When C4H3As3 (space group Pc) is calculated with HSE06+D3, the average As-site bond length (first coordination sphere) is 1.735 Å. When Ir2As5O12 (space group C2/m) is calculated with DFT (PBEsol), the average As-site bond length (first coordination sphere) is 2.345 Å. When CH4As2Te (space group P21/c) is calculated with rVV10, the average As-site bond length (first coordination sphere) is 1.892 Å. When InB3As4 (space group Cm) is calculated with r2SCAN meta-GGA, the average As-site bond length (first coordination sphere) is 1.965 Å.